First-principles data

Si: silicon with 2 B added and 3 Si removed, in charge state −2, structure 3eaf40 by PBEsol -> E − E_start -0.37 eV